formula; symmetry; case; theory; remark; result
α-cristobalite SiO2(101) with 4.9 Q³ silanols/nm²; -; "surface O atom (bonded to Si, and to B of the adsorbate; 0.3 Å below the adsorbate-free surface's top heavy atom) beside the adsorbed product of the step O-H* + B2H6 → O-B2H5* + H2, adsorption density 0.61 nm⁻²"; r2SCAN+rVV10; the product may have lower forms; "bond length O-Si 1.62 Å; bond length O-B (to the adsorbate) 1.37 Å"
4H-SiC; P63mc; P on C's site next to interstitial O, 4H polytype, charge -1, Cs symmetry; HSE06 at r2SCAN's lattice; the structure may be metastable in r2SCAN; bond length O-Si (the shortest at the defect) 1.645 Å
dimerized Si(100) (2×1) fully covered by OH/H pairs, one per dimer, with the OH groups in line along one side of the row; -; "surface O atom (bonded to Si, and to Mo of the adsorbate; level with the adsorbate-free surface's top heavy atom; one of 2 alike) beside the adsorbed product of the step O-H* + O-MoO2Cl* → (O)2MoO2* + HCl (earlier: MoO2Cl2 binds at O-H and loses Cl as HCl), adsorption density 0.85 nm⁻²"; r2SCAN+rVV10; the product may have lower forms; "bond length O-Si 1.68 Å; bond length O-Mo (to the adsorbate) 1.88 Å"
zinc-blende SiGe; -; O at an interstitial site, ordered alloy, q = 0, point group Cs; r2SCAN meta-GGA; -; "bond length O-Si (at the defect, 64-site cell, one k-point) 1.607 Å; net spin moment 0 μB"
β-Si3N4; P63/m; O–Si complex (O_{N}–Si_{N}), C1 geometry, q = -1; r2SCAN meta-GGA; -; "bond length O-Si (the shortest at the defect) 1.596 Å; net spin moment 1 μB"
clean (110) surface of RuAl; -; "O atom (in C3H9OSi; bonded to Si, and to 2 Al and Ru of the surface) of reacted SiMe3(OMe) (split into C3H9OSi (on Al and Ru) and CH3 (on Al and Ru)), adsorption density 1.00 nm⁻²"; r2SCAN+rVV10; other products may be lower; "bond length O-Si 1.70 Å; shortest bond length O-Al (to the surface) 1.96 Å; longest bond length O-Al (to the surface) 1.97 Å; bond length O-Ru (to the surface) 2.33 Å; height above the adsorbate-free surface's top heavy atom 1.3 Å"